Mg2PtAg in Fm-3m by BLYP → density of states within about 0.2 eV of the Fermi level 0.320 states/eV per atom, mean Fermi velocity 10.43 10⁵ m/s
MgScCu₃Ag in R3m by optB86b-vdW → density of states within about 0.2 eV of the Fermi level 0.541 states/eV per atom
ordered Ga₀.₇₅In₀.₂₅P₀.₇₅Sb₀.₂₅ in Amm2 by MACE-MPA-0 (machine-learned potential) (remark: without LO-TO splitting) → highest zone-center phonon frequency 343 cm⁻¹
Mn₄Fe₂AlPb in I4/mmm by r2SCAN meta-GGA (remark: doubtful) → shear modulus (Hill average) 53.08 GPa, Young's modulus (Hill average) 132.0 GPa, highest zone-centre vibration of the computed cell 291.2 cm⁻¹, Poisson's ratio (Hill average) 0.243, longitudinal speed of sound in a polycrystal 4.484 km/s, transverse speed of sound in a polycrystal 2.612 km/s